Calculated properties

1. Li5Pt3Sb3 (space group P3m1): r²SCAN solar absorption efficiency of a flat surface 47 %, −ε′/ε″ (633 nm) 0.16, R(633 nm) 54 %, luminous transmittance in daylight (10 nm film) 55 %, difference in reflectivity between polarization directions at a wavelength of 633 nm 31 points, principal plasma energy ratio ħω_p,mid/ħω_p,max 1
2. CaRh2Si2 (space group I4/mmm): r²SCAN+rVV10 solar absorption efficiency of a flat surface 44 %, −ε′/ε″ (633 nm) 0.05, R(633 nm) 53 %, difference in reflectivity between polarization directions at a wavelength of 633 nm 3 points
3. Pd4PtZnSe (space group P4/mmm): r²SCAN solar absorption efficiency of a flat surface 34 %, −ε′/ε″ (633 nm) 0.56, R(633 nm) 67 %, luminous transmittance in daylight (10 nm film) 23 %, difference in reflectivity between polarization directions at a wavelength of 633 nm 2 points, average interband ε2 from 800 to 2500 nm 62.7
4. SrAlSi (space group P-6m2): r²SCAN solar absorption efficiency of a flat surface 58 %, −ε′/ε″ (800 nm) 0.00, R(800 nm) 32 %, luminous transmittance in daylight (10 nm film) 42 %, difference in reflectivity between polarization directions at a wavelength of 800 nm 20 points
5. MgAg5Zn4 (space group C2/m): r²SCAN solar absorption efficiency of a flat surface 23 %, −ε′/ε″ (633 nm) 0.99, R(633 nm) 75 %, luminous transmittance in daylight (10 nm film) 20 %, difference in reflectivity between polarization directions at a wavelength of 633 nm 5 points, principal plasma energy ratio ħω_p,mid/ħω_p,max 0.98
6. Lu2NiSn6 (space group Cmmm): r²SCAN solar absorption efficiency of a flat surface 36 %, −ε′/ε″ (633 nm) 0.23, R(633 nm) 62 %, luminous transmittance in daylight (10 nm film) 19 %, difference in reflectivity between polarization directions at a wavelength of 633 nm 3 points, average interband ε2 from 800 to 2500 nm 41.3
7. CaNi2Si (space group Cmcm): r²SCAN solar absorption efficiency of a flat surface 44 %, −ε′/ε″ (633 nm) 0.13, R(633 nm) 55 %, luminous transmittance in daylight (10 nm film) 30 %, difference in reflectivity between polarization directions at a wavelength of 633 nm 6 points, principal plasma energy ratio ħω_p,mid/ħω_p,max 0.97
8. LuZr3S6 (space group C2/m): r²SCAN solar absorption efficiency of a flat surface 59 %, luminous transmittance in daylight (200 nm film) 2 %